First-principles data

1. non-crystalline In-Ga oxide of metal composition In:Ga = 1:1, O atom (bonded to 2 In and 2 Ga; 3.54 Å from the defect) at an O vacancy (charge 0; the missing O was bonded to 3 In and 1 Ga; nearest metals Ga at 1.8 Å, In at 1.8 Å, In at 2.2 Å, In at 2.5 Å and Ga at 3.3 Å): LAK on r²SCAN geometries (remark: such values missed their lab check; a learned potential made the glass) nuclear quadrupole coupling constant C_Q of ¹⁷O 3.42 MHz
2. amorphous InGaZnO<sub>4</sub> with a low mass density of 4.75 g cm⁻³, O atom (bonded to 2 Ga and 2 Zn; 3.62 Å from the defect) at interstitial H (charge +1; as a hydroxyl; nearest metals Ga at 2.4 Å, Ga at 2.6 Å, Zn at 2.7 Å, Zn at 2.9 Å and In at 3.2 Å): HSE06 on r²SCAN geometries (remark: such values missed their lab check; a learned potential made the glass; the sign means little, as η is near 1) nuclear quadrupole coupling constant C_Q of ¹⁷O -2.45 MHz
3. In-Ga-Zn oxide (amorphous, 1:3:6 metal atomic ratio), O atom (bonded to 1 In, 2 Ga and 1 Zn; 2.43 Å from the defect) at an O vacancy (charge 0; the missing O was bonded to 2 In, 1 Ga and 1 Zn; nearest metals Zn at 1.8 Å, In at 1.8 Å, Ga at 2.3 Å, In at 2.6 Å and Zn at 3.3 Å): LAK on r²SCAN geometries (remark: such values missed their lab check; a learned potential made the glass; it may ionize in a larger cell) nuclear quadrupole coupling constant C_Q of ¹⁷O -2.67 MHz
4. clean Si(100)-p(2×2) with buckled dimers, surface Si atom (bonded to 3 Si, and to Mo of the adsorbate; 0.3 Å below the adsorbate-free surface's top heavy atom) beside the adsorbed product of the step MoO2Cl2 → MoO2Cl* + Cl*, adsorbed at a surface density of 0.85 × 10¹⁴ per cm²: r²SCAN on r²SCAN+rVV10 geometries (remark: the product may have lower forms) Bader charge on Si in the ground state 0.06 e
5. CaPd<sub>2</sub>P<sub>2</sub> [I4/mmm, No. 139], (111) surface orientation, in-plane transport direction orthogonal to [1-10], no grain boundaries, purely diffuse surface scattering: r²SCAN + a Boltzmann size-effect model (remark: not checked against measurements; its bulk resistivity comes from a calculation that missed its lab check) line resistivity at 295 K (5 nm CD, aspect ratio 1) 29.0 μΩ-cm, line resistivity at 295 K (10 nm CD, aspect ratio 1) 20.8 μΩ-cm, line resistivity at 295 K (20 nm CD, aspect ratio 1) 16.8 μΩ-cm
6. CCOH on Ru(10-15): rev-vdW-DF2 minimum bond length from adsorbed-species carbon to surface ruthenium 2.03 Å, C–C bond distance in the adsorbate 1.43 Å, C-O bond length of the adsorbed species 1.36 Å, O-H bond length of the adsorbed species 0.98 Å
7. α-quartz SiO<sub>2</sub>, F–B defect pair (F<sub>i</sub>–B<sub>Si</sub>), charge -1, spin 1/2, about C1 symmetry, nucleus: Si with 1 F at 1.64 Å and 4 O at 1.64 to 1.85 Å, 1.66 Å from the atom with the most spin: DD-PBE0 on HSE06 geometries (remark: the isotropic part lacks core polarization) ²⁹Si isotropic hf coupling (A<sub>xx</sub> + A<sub>yy</sub> + A<sub>zz</sub>)/3 70.4 MHz, A<sub>dip</sub>(²⁹Si) (A∥ = A<sub>iso</sub> + 2A_dip) -2.50 MHz
8. intermediate in the aqueous oxidation of the Si-Si bond of Si(OH)3-SiH3 (a cluster model of silicon) by H2O2, 6 further explicit waters, etchant at 1 mol/L, multistep oxidation; at this point: adduct: B3LYP-D4/C-PCM Si–Si distance to the leaving group 2.386 Å
9. Mg [I4/mmm, No. 139], (101) surface orientation, in-plane transport direction orthogonal to [11-1], no grain boundaries, purely diffuse surface scattering: r²SCAN + a Boltzmann size-effect model (remark: in this method it relaxed into a higher symmetry; the lattice has imaginary phonons at 295 K in one or more functionals) electrical resistivity as a 5 nm thin film at 295 K 10.6 μΩ-cm, electrical resistivity as a 10 nm thin film at 295 K 7.10 μΩ-cm, electrical resistivity as a 20 nm thin film at 295 K 5.20 μΩ-cm
10. fluorinated (-111) face of monoclinic-phase HfO<sub>2</sub> carrying 18.3 fluorine atoms per square nanometer, surface F atom (bonded to Hf; 0.5 Å below the adsorbate-free surface's top heavy atom) beside intact adsorbed RuO4, adsorbed at a surface density of 0.76 × 10¹⁴ per cm²: r²SCAN+rVV10 (remark: the surface is metastable, as it has a lower form; a bond of the surface opens) d(F–Hf) 1.92 Å
11. P + Sb system (two neutral atoms in free space), lowest-energy electronic solution found, vs. two non-interacting atoms: scalar-relativistic LDA (remark: not checked against measurements) pair potential V(r) at r = 2.2 Å -4.918 eV
12. gas-phase dissociative ionization e⁻ + Ru(CO)3(PMe3) → Ru(CO)2(PMe3) + CO⁺ + 2 e⁻: ωB97M-V//ωB97X-D3(BJ) (remark: not checked against measurements) E<sub>th</sub> (thermochemical, 0 K) 15.96 eV